Calculated properties

1. monoclinic HfO2 in P21/c, As on O's site, on the O site with 3 Hf neighbours at a mean 2.08 Å, net spin 0 μB at charge +5 and 1 μB at charge +4, in a metastable form at charge +4: HSE (remark: it has rearranged away from the named sites; one charge is never the lowest (negative U); such energies were too low in their lab check) vertical luminescence energy for conduction-band electron capture, initial defect charge +5 1.83 eV, E_opt (vertical), electron photoionization to the conduction band from charge +4 5.23 eV
2. GaN, sodium at the gallium position, N↑ − N↓ equivalent to 3 μB at q = +1 and 2 μB at q = 0: HSE (remark: the spin is unsure; such energies were too low in their lab check) vertical luminescence energy for conduction-band electron capture, initial defect charge +1 2.34 eV, E_opt (vertical), electron photoionization to the conduction band from charge 0 3.19 eV, E_opt (vertical), hole photoionization to the valence band from charge +1 0.88 eV
3. α-quartz SiO2 in P3_221, #154, copper interstitial defect, total magnetic moment 1 μB for q = 0 and 0 μB for q = -1, metastable configuration at q = -1: DD-r2SCAN (remark: one charge is never the lowest (negative U); such values missed their lab check) vertical luminescence energy for conduction-band electron capture, initial defect charge 0 1.10 eV, E_opt (vertical), electron photoionization to the conduction band from charge -1 4.41 eV, vertical photoluminescence energy for hole capture at charge -1 6.17 eV, E_opt (vertical), hole photoionization to the valence band from charge 0 9.48 eV
4. beta-Si3N4 in P6_3/m, #176, oxygen interstitial defect, N↑ − N↓ equivalent to 1 μB at q = -1 and 0 μB at q = -2: DD-r2SCAN (remark: one charge is never the lowest (negative U); such values missed their lab check) vertical luminescence energy for conduction-band electron capture, initial defect charge -1 1.72 eV, E_opt (vertical), electron photoionization to the conduction band from charge -2 5.30 eV, vertical photoluminescence energy for hole capture at charge -2 1.65 eV, E_opt (vertical), hole photoionization to the valence band from charge -1 5.23 eV
5. β-Ga2O3 in C2/m, Hg on Ga's site, on the Ga site with 6 O neighbours at a mean 2.00 Å, net spin 2 μB at charge +1 and 1 μB at charge 0: DD-r2SCAN (remark: such values missed their lab check) vertical luminescence energy for conduction-band electron capture, initial defect charge +1 2.92 eV, E_opt (vertical), electron photoionization to the conduction band from charge 0 4.68 eV
6. 4H-SiC in P6_3mc, #186, tungsten at the silicon position, at the k site of Si, total magnetic moment 1 μ_B for q = +1 and 2 μ_B for q = 0: DD-r2SCAN (remark: such values missed their lab check) vertical luminescence energy for conduction-band electron capture, initial defect charge +1 1.42 eV, E_opt (vertical), electron photoionization to the conduction band from charge 0 2.09 eV, vertical photoluminescence energy for hole capture at charge 0 1.41 eV, E_opt (vertical), hole photoionization to the valence band from charge +1 2.08 eV